Sc2Ti2O7 (C2/m) (temperature: 300, grain: 20) was studied in Boltzmann equation in PET-MAD, on a structure that the potential relaxed and DFT didn't, where its relative weight of the Wigner coherence term in κ_lat at 300 K (BTE with an ML interatomic potential) equals 8.55 %, its τ_4ph⁻¹/τ_tot⁻¹ for heat-carrying phonons at T = 300 K (machine-learned potential, Boltzmann equation) equals 10.4 %, its phonon MFP at 50% of cumulative κ_L at 300 K from the Boltzmann transport equation with an MLIP equals 32.9 nm, its κ_L along a at 300 K (MLIP, BTE) equals 7.08 W/m-K, its κ_L along b at 300 K (BTE, MLIP) equals 6.27 W/m-K and its lattice thermal conductivity along [001] at 300 K obtained by solving the BTE with MLIP force constants equals 6.58 W/m-K. triclinic Ca₃Mn₂W₂O₁₂ (P1, No. 1) was studied in r2SCAN+U (remark: without LO-TO splitting), where its highest-frequency Γ mode without LO–TO splitting equals 874 1/cm. triclinic Y₂Sc₂Te₃Se₂S₂ (P1̄, No. 2) (temperature: 600, bands: hse06, carriers: holes, doping: 19) was studied in perturbation theory (r2SCAN), where its ε_∞ (AMSET input) equals 20.8. Within HSE06+D3, rhombohedral Al₂SeS₂ (R3m, No. 160) is found to have a volume of 19.7 Å³/atom.